Simulation summary

Crystal & Case & Functional & d(Si–C) for the bond to the leaving group [angstrom] & Silicon–fluorine distance in the new bond [angstrom] & Angle between the newly bound group and the leaving group at the reaction center [deg] \\
\hline
the intermediate in the aqueous cleavage of the Si-C bond of Si(OH)3-CH3 (a cluster model of a low-k organosilicate) by F⁻ with NH4⁺ & 3 further explicit waters, etchant at 1 mol/L, its parts already together, associative path; at this point: adduct & B3LYP-D4/C-PCM & 1.876 & 1.856 & 89 \\